HSE06 + a hydrogenic model with r2SCAN's band mass gives Bi replacing Zn (Bi(Zn)) in ZnMgO2 (Pmc2_1) (alloy with ordered site occupancies) (remark: spin-orbit coupling matters here, and is left out; the host's gap may be too narrow) a (0/+1) CTL above the VBM of 3.78 eV and a (0/+1) CTL below the CBM of 0.08 eV. r²SCAN gives BAs (F-43m) ((001)[100] shear loading, all other σ_ij = 0) a strain energy at 21% shear strain of 272.9 meV atom⁻¹, a strain energy at 24.5% shear strain of 360.3 meV atom⁻¹, a strain energy at 28% shear strain of 456.2 meV atom⁻¹, a strain energy at 31.5% shear strain of 558.6 meV atom⁻¹, a strain energy at 35% shear strain of 666.4 meV atom⁻¹ and a strain energy at 37.2% shear strain of 736.4 meV atom⁻¹. harmonic transition-state theory on r2SCAN+rVV10//rev-vdW-DF2 gives the surface reaction N2O(ads) → N2(ads) + O(ads) on Mo(110) precovered with 2.3 ethylcyclopentadienyl groups per nm² (lateral cell area: 1.75 nm²) (remark: the same calculation in rev-vdW-DF2 missed its lab check on clean surfaces' barriers) a 300 °C reverse rate constant per site at unit coverages, log10(k/s⁻¹) of -14.7 and a log10 of the reactive sticking coefficient at 300 °C, neglecting site blocking by the layer of 0.0. HISS gives amorphous indium gallium oxide (In:Ga = 2:1 in atomic ratio) with interstitial hydrogen (180-atom model no. 6, E_F = E_CBM, chemical potential from ½H2) (remark: a learned potential made the glass; not checked against measurements; includes a lasting rearrangement of the glass) a formation energy E_f at the most favorable site for OH with two neighboring trapped electrons at charge -1 of -0.56 eV. RPBE on r2SCAN+rVV10 geometries predicts that the short-circuited Mo(110)/Pca2_1-Hf0.5Zr0.5O2(001)/Mo(110) heterostructure (8 cation planes thick, ordered alloy, bcc Mo strained to fit the film, abrupt single-domain model, polarization counted from cubic fluorite, with 1 O added for each outermost cation at its top interface, at the top electrode) (remark: the same calculation in r2SCAN+rVV10 missed its lab check; includes any change in the interface's bonding) has a change in electron barrier height on polarisation reversal (pointing away from the electrode minus towards it) of 0.27 eV. optB88-vdW//rev-vdW-DF2 predicts that the reaction Ni(CH3NC(CH3)NCH2)(Me-amd)* → Ni(Me-amd)* + CH3NC(CH3)NCH2* on Ni(111) (Me-amd: N,N'-dimethylacetamidinate) (remark: this method puts whole depositions too far uphill) has a reaction energy with each species adsorbed separately of 0.18 eV. HSE predicts that F replacing C (F(C)) in 3C-SiC (net magnetization 1 μB (q = +2), 0 μB (q = +1)) has a (+1/+2) CTL above the VBM of 1.26 eV and a (+1/+2) CTL below the CBM of 0.97 eV. r2SCAN with HSE06 band edges predicts that Ca replacing Nb (Ca(Nb)) in zeta-Nb2O5 (remark: the host's gap is unsure; the carriers probably lie mostly on the host's atoms) has a (-3/-1) CTL above the VBM of 1.46 eV.